Computed values

When the (10-11) face of intermetallic LiAl3 (space group R-3m, no. 166) is calculated with r2SCAN, the WF is 3.91 eV. When the (102) face of intermetallic TiVTc4 (space group P4/mmm, no. 123) is calculated with PBEsol, the WF is 4.33 eV. When the (110) face of manganese iron arsenide (Mn4FeAs4) (space group I4/m, no. 87) is calculated with r2SCAN, the WF is 4.64 eV. When the (321) face of intermetallic V3W (space group Pm-3n, no. 223) is calculated with r2SCAN, the WF is 4.00 eV. We ran r2SCAN on the (101) face of orthorhombic PtSi (space group Pnma, no. 62) and found that its WF is 5.05 eV. As measured, PtSi (Pnma) has a work function of 5.4 eV (approximate mid-value of reported values). We ran r²SCAN+rVV10 on the (112) face of L10 InMg and found that its WF is 3.87 eV. We ran r2SCAN on the (001) face of ordered HfGe0.5Si0.5Te (space group P-4m2, no. 115) and found that its WF is 4.72 eV. We ran r2SCAN on the (103) surface of BaPd2Al2 (space group I4/mmm) and found that its WF is 3.32 eV. When the (001) face of intermetallic GdReCo (space group Imma, no. 74) is calculated with r2SCAN, the WF is 3.21 eV. We ran r²SCAN+rVV10 on the (0001) surface of AcIn3 (space group P63/mmc) and found that its WF is 3.46 eV. When the (10-17) surface of RuRh3 (space group R-3m) is calculated with PBEsol, the WF is 4.98 eV. We ran r²SCAN+rVV10 on the (10-10) face of intermetallic TiTa2 (space group P-3m1, no. 164) and found that its WF is 4.19 eV. When the (01-18) surface of Nb8InSb (space group R-3m) is calculated with r2SCAN, the WF is 3.41 eV. When the (311) face of intermetallic TaZn2 (space group Fd-3m, no. 227) is calculated with r²SCAN+rVV10, the WF is 4.41 eV. When the (10-12) surface of LaNiP (space group P63/mmc) (no spin) is calculated with r2SCAN, the WF is 3.10 eV. We ran r2SCAN on the (221) face of intermetallic TiWRe2 (space group Fm-3m, no. 225) and found that its WF is 4.28 eV.